DFT results

We ran r2SCAN meta-GGA on Pd3Sb2S2 (I213, #199) and found that its interband part of Im ε(ω) at a photon energy of 0.5 eV is 68, its interband part of Im ε(ω) at a photon energy of 0.75 eV is 57, its interband part of Im ε(ω) at a photon energy of 1 eV is 42, its interband part of Im ε(ω) at a photon energy of 1.25 eV is 36, its interband part of Im ε(ω) at a photon energy of 1.5 eV is 25 and its interband part of Im ε(ω) at a photon energy of 2 eV is 17.
We ran r2SCAN meta-GGA on Sc2Pd4GaSn (R-3m, #166) and found that its interband part of Im ε(ω) at a photon energy of 3 eV is 10 and its interband part of Im ε(ω) at a photon energy of 5 eV is 12.